[OFR2] SrLa2Se2F4 in I4/mmm: mean electron effective mass = 0.54 electron masses
[r²SCAN+rVV10] C18H12Br4 in P-1: mean electron effective mass = 0.59 electron masses
[rVV10] C6H6IP in P21/m, monoclinic, uniaxial ε_[010] = -2.4%, ε⊥ = 0: mean electron effective mass = 1.17 electron masses
[mTASK] β-krypton difluoride (remark: doubtful): mean electron effective mass = 2.21 electron masses
[r²SCAN+SOC] La3NbO7 in Pnma, orthorhombic, (100) in-plane biaxial strain of -2.4% (remark: doubtful): mean electron effective mass = 1.69 electron masses
[DFT-LDA] MgGa2Se2S2 in C2, monoclinic: mean electron effective mass = 0.16 electron masses
[DFT (PBEsol)] thallium lead iodide in Cmcm, orthorhombic, +3.6% (001) biaxial strain, out-of-plane dimension fixed: mean electron effective mass = 0.36 electron masses
[DFT (PBEsol)] Rb4NaInLi2Te4 in I-42m: mean electron effective mass = 0.42 electron masses
[DFT (PBEsol)] magnesium orthostannate in I-42d, tetragonal: mean electron effective mass = 0.31 electron masses
[DFT (PBEsol)] ordered GaAlTe2.5Se0.5 in P1, triclinic: mean electron effective mass = 0.22 electron masses
[DFT (PBEsol)] Ge5Si2 in R3m, rhombohedral (remark: doubtful): mean electron effective mass = 0.04 electron masses
[r²SCAN+rVV10] Ge2N2O in Imm2, orthorhombic, +2% (100) biaxial strain, out-of-plane dimension fixed: mean electron effective mass = 0.32 electron masses
[DFT (r2SCAN)] CaGe2S3 in I4/mmm, tetragonal, same cell size and shape as CaSn2S3: mean electron effective mass = 0.21 electron masses
[WC] ordered Ba2AuAs0.5P0.5 in P2/m, monoclinic (remark: doubtful): mean electron effective mass = 0.22 electron masses
[TASK] Cd2Ge3O8 in C2/m, monoclinic: mean electron effective mass = 0.30 electron masses
[DFT (PBEsol)] caesium bifluoride in P63/mmc, hexagonal: mean electron effective mass = 0.56 electron masses
[AK13] ordered GaSe0.5S0.5 in P2/m, monoclinic, under uniaxial strain of -0.5% in the [010] direction: mean electron effective mass = 0.49 electron masses
[rVV10] C14H12Br4 in P-1, triclinic: mean electron effective mass = 0.96 electron masses
[GLLB-SC] Sr2HfS4 in Pbam: mean electron effective mass = 0.65 electron masses
[DFT (PBEsol)] YAl6BN8 in P3m1 (remark: doubtful): mean electron effective mass = 1.64 electron masses
[vdW-DF] ordered MgTe0.2Se0.8 in Immm, orthorhombic, +2% (100) biaxial strain, out-of-plane dimension fixed (remark: doubtful): mean electron effective mass = 0.29 electron masses
[DFT (PBEsol)] PbZn3SSe3 in Pmm2, orthorhombic, under uniaxial strain of +0.5% in the [010] direction: mean electron effective mass = 0.28 electron masses
[DFT (r2SCAN)] ScBi3Sb2Se9 in P3m1, trigonal: mean electron effective mass = 0.24 electron masses
[DFT (PBEsol)] Ba4SbBr5 in C2/m, monoclinic: mean electron effective mass = 0.70 electron masses
[DFT (r2SCAN)] HgTl2PbBr4 in C2/m, monoclinic, -1.5% (100) biaxial strain, out-of-plane dimension fixed: mean electron effective mass = 0.33 electron masses
[MS1] BaAl2TiO6 in R32: mean electron effective mass = 0.98 electron masses
[MS-B86bl] silver thioarsenate in Pmn21, orthorhombic, [100], [010] shear strain component = +6.75%: mean electron effective mass = 0.16 electron masses
[DFT (PBEsol)] ordered Ba0.5Sr0.5TlI3 in R3, rhombohedral, under uniaxial strain of +3% in the [0001] direction: mean electron effective mass = 0.88 electron masses
[SCAN] C18H10F2N2 in P21/c (remark: doubtful): mean electron effective mass = 2.70 electron masses
[DFT (r2SCAN)] CsSn2Br5 in I4/mcm, tetragonal (remark: doubtful): mean electron effective mass = 0.41 electron masses
[DFT (r2SCAN)] PbBeZn2Te4 in P3m1, trigonal: mean electron effective mass = 0.77 electron masses
[r²SCAN+D3(BJ)] silver cyanide in R3m, rhombohedral, (11-20) in-plane biaxial strain of +0.5% (remark: doubtful: it relaxed to a cell whose proportions differ from the given one's by over 8%): mean electron effective mass = 0.59 electron masses